Computed values

crystal & symmetry & system & functional & theoretical E$_{g}$^dir [eV] \\
\hline
InGa2PAs2 & P3m1 & - & r²SCANh & 0.702 \\
cubic Ga$_{4}$CdZnO$_{8}$ & F-43m & at 2.5 GPa & DFT-LDA & 2.080 \\